{"compound": "Co₄Pd", "space_group": "Cmcm, no. 63", "system": "-3% strain applied along the [100] axis", "method": "DFT (PBE)", "volume per atom [Å³ per atom]": 11.8}
{"compound": "MgMnSe₂", "space_group": "P-4m2, no. 115", "method": "SevenNet-0+D3(BJ) (machine-learned potential)", "volume per atom [Å³ per atom]": 25.4}
{"compound": "CSi₂", "space_group": "P3m1, no. 156", "method": "DFT-LDA", "volume per atom [Å³ per atom]": 12.5}
{"compound": "Mn₃Cu₃ZnAl₅", "space_group": "P4mm, no. 99", "system": "-1.6% strain applied along the [100] axis", "method": "PET-OMat-S (machine-learned potential)", "volume per atom [Å³ per atom]": 13.1}